Computed values

compound  case  theory  remark  result
elementary step SiCl4* → SiCl3* + Cl* on the Co/Si-terminated CoSi(100) surface precovered by 1.3 iPr-amd nm⁻²  1.56 nm² cell, iPr-amd: N,N'-diisopropylacetamidinate  harmonic transition-state theory on optB88-vdW//rev-vdW-DF2  the same calculation in rev-vdW-DF2 missed its lab check on clean surfaces' barriers; DFT didn't follow the whole path; may be too fast, as any rise to the separated fragments isn't counted  decadic logarithm of the forward rate coefficient in s⁻¹ at 200 °C 7.1; decadic logarithm of the forward rate coefficient in s⁻¹ at 300 °C 8.0; decadic logarithm of the forward rate coefficient in s⁻¹ at 400 °C 8.7
reaction Ni(tmeda)Cl* → Ni(tmeda)* + Cl* on Al-terminated NiAl(100)  tmeda: tetramethylethylenediamine  harmonic transition-state theory on rev-vdW-DF2  this method missed its lab check on barriers  decadic logarithm of the forward rate coefficient in s⁻¹ at 200 °C 10.8; decadic logarithm of the forward rate coefficient in s⁻¹ at 300 °C 11.1; decadic logarithm of the forward rate coefficient in s⁻¹ at 400 °C 11.3; log10 of the reverse rate constant in s⁻¹ at 300 °C, per site at unit coverages 9.9
the reaction cyclo[C(O)CCHCHCHCH]* → cyclo[CCCHCHCHCH]* + O* on Ir(100)  -  harmonic transition-state theory on rev-vdW-DF2  this method missed its lab check on barriers  decadic logarithm of the forward rate coefficient in s⁻¹ at 200 °C 0.1; decadic logarithm of the forward rate coefficient in s⁻¹ at 300 °C 2.6; decadic logarithm of the forward rate coefficient in s⁻¹ at 400 °C 4.3; log10 of the reverse rate constant in s⁻¹ at 300 °C, per site at unit coverages -1.9
elementary step (CH3)3CNH2* → (CH3)3CNH* + H* on C6H6-covered Mo(110) with 1.7 preadsorbed C6H6 per nm²  1.75 nm² surface supercell  harmonic transition-state theory on optB88-vdW//rev-vdW-DF2  the same calculation in rev-vdW-DF2 missed its lab check on clean surfaces' barriers; may be too fast, as any rise to the separated fragments isn't counted  decadic logarithm of the forward rate coefficient in s⁻¹ at 200 °C 5.9; decadic logarithm of the forward rate coefficient in s⁻¹ at 300 °C 7.1; decadic logarithm of the forward rate coefficient in s⁻¹ at 400 °C 7.9
Cl loss from MoOCl4* to give MoOCl3* and Cl* on the Si-terminated (112) facet of tetragonal-phase MoSi2 already carrying 7.3 H adatoms per nm²  1.24 nm² surface supercell  harmonic transition-state theory on RPBE//rev-vdW-DF2  the layer rearranges into a higher form than its reference, and a lower one may exist; the saddle has no imaginary mode on a rigid slab; the surface itself rearranges; may be too fast, as any rise to the separated fragments isn't counted  decadic logarithm of the forward rate coefficient in s⁻¹ at 200 °C 9.9; decadic logarithm of the forward rate coefficient in s⁻¹ at 300 °C 10.3; decadic logarithm of the forward rate coefficient in s⁻¹ at 400 °C 10.7
RuCl2(CO)3* + Al* → RuCl(CO)3* + AlCl* on Al-terminated RuAl(100) with an Al precoverage of 14.9 per nm²  1.61 nm² surface supercell  harmonic transition-state theory on rev-vdW-DF2  this method missed its lab check on clean surfaces' barriers; the surface itself rearranges; it may split as it lands; the layer is metastable; no saddle was found on the path; may be too fast, as any rise to the separated fragments isn't counted  log10 of the forward rate constant in s⁻¹ at 200 °C, per site at unit coverages 10.5; log10 of the forward rate constant in s⁻¹ at 300 °C, per site at unit coverages 11.0; log10 of the forward rate constant in s⁻¹ at 400 °C, per site at unit coverages 11.4
acetylacetonate release AlH2(acac)* → AlH2* + acac* on platinum (111)  acac: acetylacetonate  harmonic transition-state theory on optB88-vdW//rev-vdW-DF2  the same calculation in rev-vdW-DF2 missed its lab check on barriers; the path may rise further; only an estimate, as no saddle converged; further bonds break past the saddle  decadic logarithm of the forward rate coefficient in s⁻¹ at 200 °C 11.5; decadic logarithm of the forward rate coefficient in s⁻¹ at 300 °C 11.6; decadic logarithm of the forward rate coefficient in s⁻¹ at 400 °C 11.7; reactive sticking coefficient at 300 °C (log10) -4.0
bond scission of adsorbed PF2O that gives PF2* and O* on rhodium (100)  -  harmonic transition-state theory on r2SCAN+rVV10//rev-vdW-DF2  the same calculation in rev-vdW-DF2 missed its lab check on barriers  decadic logarithm of the forward rate coefficient in s⁻¹ at 200 °C -1.8; decadic logarithm of the forward rate coefficient in s⁻¹ at 300 °C 0.8; decadic logarithm of the forward rate coefficient in s⁻¹ at 400 °C 2.6; log10 of the reverse rate constant in s⁻¹ at 300 °C, per site at unit coverages 3.0
reaction Ru(acac)2(CO)2* + O* → Ru(CH3C(O)CHC(CH2)O)(acac)(CO)2* + OH* on Ru(10-11)  acac: acetylacetonate  harmonic transition-state theory on RPBE//rev-vdW-DF2  -  log10 of the forward rate constant in s⁻¹ at 200 °C, per site at unit coverages 1.3; log10 of the forward rate constant in s⁻¹ at 300 °C, per site at unit coverages 3.3; log10 of the forward rate constant in s⁻¹ at 400 °C, per site at unit coverages 4.8; log10 of the reverse rate constant in s⁻¹ at 300 °C, per site at unit coverages -4.4
reaction Ni(dmap)2* → Ni(CH3N(CH3)CH2C(CH3)O)(dmap)* + H* on Ni/Si-terminated NiSi(111) precovered with 7.8 Ni per nm²  1.54 nm² cell, dmap: 1-dimethylamino-2-propoxide  harmonic transition-state theory on optB88-vdW//rev-vdW-DF2  the same calculation in rev-vdW-DF2 missed its lab check on clean surfaces' barriers; the barrier may be too high, as the path starts above the reactants' lowest state; may be too fast, as any rise to the separated fragments isn't counted  decadic logarithm of the forward rate coefficient in s⁻¹ at 200 °C 0.7; decadic logarithm of the forward rate coefficient in s⁻¹ at 300 °C 2.8; decadic logarithm of the forward rate coefficient in s⁻¹ at 400 °C 4.4; reactive sticking coefficient at 300 °C (log10) 0.0
SiBr2I* → SiBr2* + I* on the Si/Ti-terminated C54-TiSi2(131) surface (lattice parameters a < b < c)  -  harmonic transition-state theory on rev-vdW-DF2  this method missed its lab check on barriers; a reactant or product has no intact minimum  decadic logarithm of the forward rate coefficient in s⁻¹ at 200 °C 12.1; decadic logarithm of the forward rate coefficient in s⁻¹ at 300 °C 12.2; decadic logarithm of the forward rate coefficient in s⁻¹ at 400 °C 12.2
surface reaction Mo(C6H6)2(NH3)(ads) → Mo(C6H6)(NH3)(ads) + C6H6(ads) on Mo/N-terminated β-Mo2N(001)  -  harmonic transition-state theory on optB88-vdW//rev-vdW-DF2  the same calculation in rev-vdW-DF2 missed its lab check on barriers; an adsorbate's ring lies on the surface, and has nearly left its metal  decadic logarithm of the forward rate coefficient in s⁻¹ at 200 °C 7.1; decadic logarithm of the forward rate coefficient in s⁻¹ at 300 °C 8.3; decadic logarithm of the forward rate coefficient in s⁻¹ at 400 °C 9.1
the reaction Rh(CH2CHCH2)(CO)2* → Rh(CO)2* + CH2CHCH2* on Si-terminated MnP-type RhSi(011) (axes b < a < c) precovered with 7.6 I per nm²  1.58 nm² cell  harmonic transition-state theory on RPBE//rev-vdW-DF2  an adsorbed state may be short-lived; the surface itself rearranges; the layer rearranges into a higher form than its reference, and a lower one may exist; only an estimate, as no saddle converged; may be too fast, as any rise to the separated fragments isn't counted; the reactant is unbound in this method, so this means little  decadic logarithm of the forward rate coefficient in s⁻¹ at 200 °C -33.8; decadic logarithm of the forward rate coefficient in s⁻¹ at 300 °C -26.2; decadic logarithm of the forward rate coefficient in s⁻¹ at 400 °C -20.8
the reaction SiHCl3* → SiHCl2* + Cl* on Si-terminated PtSi(011) (axes b < a < c) precovered with 3.8 CH3 per nm²  1.58 nm² cell  harmonic transition-state theory on rev-vdW-DF2  this method missed its lab check on clean surfaces' barriers; the saddle is mainly another motion than the bond's breaking  decadic logarithm of the forward rate coefficient in s⁻¹ at 200 °C 6.5; decadic logarithm of the forward rate coefficient in s⁻¹ at 300 °C 7.4; decadic logarithm of the forward rate coefficient in s⁻¹ at 400 °C 8.1; log10 of the reverse rate constant in s⁻¹ at 300 °C, per site at unit coverages -4.4; log10 of the unblocked reaction probability per gas-surface encounter at 300 °C (no blocking by the layer) -4.6
reaction Cu(cyclo[CCHCHCHCH])(P(CH3)3)* → Cu(P(CH3)3)* + cyclo[CCHCHCHCH]* on Al-terminated θ-CuAl2(001)  -  harmonic transition-state theory on rev-vdW-DF2  this method missed its lab check on barriers; no saddle, as the path falls straight to the products  decadic logarithm of the forward rate coefficient in s⁻¹ at 200 °C 11.8; decadic logarithm of the forward rate coefficient in s⁻¹ at 300 °C 11.8; decadic logarithm of the forward rate coefficient in s⁻¹ at 400 °C 11.9; log10 of the reverse rate constant in s⁻¹ at 300 °C, per site at unit coverages 5.8
elementary step SiH2I2* → SiH2I* + I* on tetragonal WSi2(112) (Si termination) with CH3 pre-adsorbed at 4.8 per nm²  1.24 nm² surface supercell  harmonic transition-state theory on optB88-vdW//rev-vdW-DF2  the same calculation in rev-vdW-DF2 missed its lab check on clean surfaces' barriers; the barrier may be too high, as the path starts above the reactants' lowest state; the surface itself rearranges; the layer rearranges into a higher form than its reference, and a lower one may exist  decadic logarithm of the forward rate coefficient in s⁻¹ at 200 °C -0.6; decadic logarithm of the forward rate coefficient in s⁻¹ at 300 °C 1.6; decadic logarithm of the forward rate coefficient in s⁻¹ at 400 °C 3.2; log10 of the unblocked reaction probability per gas-surface encounter at 300 °C (no blocking by the layer) -11.6
bond scission of adsorbed CH2CHCO that gives CHCHCO* and H* on nickel (111)  -  harmonic transition-state theory on optB88-vdW//rev-vdW-DF2  the same calculation in rev-vdW-DF2 missed its lab check on barriers  decadic logarithm of the forward rate coefficient in s⁻¹ at 200 °C 8.9; decadic logarithm of the forward rate coefficient in s⁻¹ at 300 °C 9.7; decadic logarithm of the forward rate coefficient in s⁻¹ at 400 °C 10.2; log10 of the reverse rate constant in s⁻¹ at 300 °C, per site at unit coverages 7.7
reaction AlH2(dmap)* → AlH(dmap)* + H* on Al-terminated Ni2Al3(10-11)  dmap: 1-dimethylamino-2-propoxide  harmonic transition-state theory on RPBE//rev-vdW-DF2  -  decadic logarithm of the forward rate coefficient in s⁻¹ at 200 °C 8.8; decadic logarithm of the forward rate coefficient in s⁻¹ at 300 °C 9.6; decadic logarithm of the forward rate coefficient in s⁻¹ at 400 °C 10.2; log10 of the reverse rate constant in s⁻¹ at 300 °C, per site at unit coverages 8.6; reactive sticking coefficient at 300 °C (log10) 0.0
reaction TiCpCl3* + SiI3* → TiCpCl2* + SiClI3* on Si/Ti-terminated Ti5Si3(0001)  -  harmonic transition-state theory on rev-vdW-DF2  this method missed its lab check on barriers; the program warned about an electronic state; the path may rise further; a much lower path may exist; only an estimate, as no saddle converged; further bonds break past the saddle  log10 of the forward rate constant in s⁻¹ at 200 °C, per site at unit coverages -7.4; log10 of the forward rate constant in s⁻¹ at 300 °C, per site at unit coverages -3.9; log10 of the forward rate constant in s⁻¹ at 400 °C, per site at unit coverages -1.4
dissociation of adsorbed SiHCl3 into adsorbed SiHCl2 and adsorbed Cl on the Si-terminated (111) surface of CoSi2 precovered with 3.4 ethylcyclopentadienyl (EtCp) per nm²  1.49 nm² surface supercell  harmonic transition-state theory on rev-vdW-DF2  this method missed its lab check on clean surfaces' barriers; the layer has a lower arrangement that the search missed; the barrier may be too high, as the path starts above the reactants' lowest state; the barrier may be too low, as DFT didn't follow the whole path  decadic logarithm of the forward rate coefficient in s⁻¹ at 200 °C -6.7; decadic logarithm of the forward rate coefficient in s⁻¹ at 300 °C -3.3; decadic logarithm of the forward rate coefficient in s⁻¹ at 400 °C -0.8; log10 of the unblocked reaction probability per gas-surface encounter at 300 °C (no blocking by the layer) -16.0
splitting of adsorbed CH3CH2CHC into adsorbed CH3CHCHC and one hydrogen adatom on the silicon-terminated (210) face of HfSi (axis lengths b < c < a)  -  harmonic transition-state theory on r2SCAN+rVV10//rev-vdW-DF2  the same calculation in rev-vdW-DF2 missed its lab check on barriers  decadic logarithm of the forward rate coefficient in s⁻¹ at 200 °C 8.4; decadic logarithm of the forward rate coefficient in s⁻¹ at 300 °C 9.1; decadic logarithm of the forward rate coefficient in s⁻¹ at 400 °C 9.6; log10 of the reverse rate constant in s⁻¹ at 300 °C, per site at unit coverages 8.5
Al(CH3CH(CH2)CH3)(EtCp)(ads) → Al(EtCp)(ads) + CH3CH(CH2)CH3(ads) on IrAl(110) (mixed Al/Ir termination)  -  harmonic transition-state theory on RPBE//rev-vdW-DF2  an adsorbate's ring lies on the surface, and has nearly left its metal; a much lower path may exist  decadic logarithm of the forward rate coefficient in s⁻¹ at 200 °C -0.9; decadic logarithm of the forward rate coefficient in s⁻¹ at 300 °C 1.7; decadic logarithm of the forward rate coefficient in s⁻¹ at 400 °C 3.6
the reaction WH2Cp2* → WH2(cyclo[CCHCHCHCH])(Cp)* + H* on W(110)  -  harmonic transition-state theory on r2SCAN+rVV10//rev-vdW-DF2  the same calculation in rev-vdW-DF2 missed its lab check on barriers; an adsorbate's ring lies on the surface, and has nearly left its metal; it probably has a faster way to split  decadic logarithm of the forward rate coefficient in s⁻¹ at 200 °C 6.0; decadic logarithm of the forward rate coefficient in s⁻¹ at 300 °C 7.3; decadic logarithm of the forward rate coefficient in s⁻¹ at 400 °C 8.3; log10 of the reverse rate constant in s⁻¹ at 300 °C, per site at unit coverages -1.4
surface step RhCl3* + H* → RhCl2* + HCl* on the Al/Rh-terminated RhAl(110) surface at a preadsorbed H coverage of 11.9 nm⁻²  1.01 nm² surface supercell  harmonic transition-state theory on RPBE//rev-vdW-DF2  it may split as it lands; the layer rearranges into a higher form than its reference, and a lower one may exist; may be too fast, as any rise to the separated fragments isn't counted  log10 of the forward rate constant in s⁻¹ at 200 °C, per site at unit coverages -2.5; log10 of the forward rate constant in s⁻¹ at 300 °C, per site at unit coverages 0.3; log10 of the forward rate constant in s⁻¹ at 400 °C, per site at unit coverages 2.3
reaction Hf(NH2)CpCl* → Hf(HCl)Cp(NH)* on Hf/N-terminated HfN(100)  -  harmonic transition-state theory on optB88-vdW//rev-vdW-DF2  the same calculation in rev-vdW-DF2 missed its lab check on barriers; the path's real top is probably higher; probably too high; only an estimate, as no saddle converged  decadic logarithm of the forward rate coefficient in s⁻¹ at 200 °C -18.8; decadic logarithm of the forward rate coefficient in s⁻¹ at 300 °C -13.1; decadic logarithm of the forward rate coefficient in s⁻¹ at 400 °C -9.1